First-principles data

| Compound | Symmetry | Case | Method | Remark | Result | experimental value |
|---|---|---|---|---|---|---|
| (11-20)-oriented AgLaO2 surface | #166 | 3.8 Å thick film | PBE+D3 | - | electron affinity 1.83 eV | - |
| Ni2CoSi6 | #164 | Pt at the Ni position, 1 in every 8 substituted | DFT (PBEsol) | - | density of states within about 0.4 eV of the Fermi level 0.209 states/eV per atom | - |
| (11-20)-oriented NbTaC2 surface | #187 | 9.1 Å thick film | RPBE | - | density of states within about 0.2 eV of the Fermi level 0.555 states/eV per atom | - |
| (110)-oriented Ta5As4 surface | #87 | 6.9 Å thick film | DFT (PBEsol) | - | surface energy 1.15 J/m2 | - |
| TiAl4 | - | (001) film, about 10 Å thick ({310} on the underlying cubic axes), with Ga for the outermost Al | DFT (PBE) | - | mean distance to the nearest neighbour 2.713 Å; height between the outermost atoms 8.739 Å; distance from a replaced site to the nearest atom of the rest of the film 2.667 Å | - |
| NbTa | #65 | - | DFT (PBEsol) | - | density of states within about 0.2 eV of the Fermi level 1.383 states/eV per atom; mean Fermi velocity 5.442 10⁵ m/s | - |
| WMo6 | C2/m | (110) surface, 8.7 Å film | DFT (PBE) | - | work function 4.32 eV | - |
| SiGe | P-3m1 | - | HSEsol | - | calculated smallest direct gap 0.611 eV | - |
| TaSiC2 | #156 | - | DFT (PBE) | - | elastic constant C13 109.6 GPa; elastic constant C33 379.2 GPa; elastic constant C44 70.98 GPa; Poisson's ratio (Hill average) 0.281; longitudinal speed of sound in a polycrystal 6.536 km/s; transverse speed of sound in a polycrystal 3.605 km/s | - |
| Hg2ZnTe3 | - | (010) film, about 13 Å thick ({110} on the underlying cubic axes), with S for the outermost Te | r²SCAN+D3(BJ)-ATM | - | calculated band gap 0.54 eV | - |
| (001)-oriented rock salt ZrC surface | - | 18.8 Å thick film | DFT (PBEsol) | - | density of states within about 0.2 eV of the Fermi level 0.139 states/eV per atom | - |
| (010)-oriented GaAl2As3 surface | #44 | 6.1 Å thick film | DFT (PBEsol) | - | ionization potential 5.22 eV | - |
| Zr3TaSi4 | #6 | - | DFT-LDA | - | formation energy -0.88 eV/atom | - |
| Hf2TiN3 | C2/m | (100) surface, 19.9 Å film | r2SCAN meta-GGA | doubtful | density of states within about 0.2 eV of the Fermi level 0.340 states/eV per atom | - |
| ZrCl4 | #13 | - | HSE06 hybrid DFT | - | calculated band gap 4.85 eV | - |
| (0001)-oriented corundum-type Ga2O3 surface | - | 6.7 Å thick film | revPBE | - | electron affinity 3.81 eV | Ga2O3 (C2/m): electron affinity 4 eV (approximate) |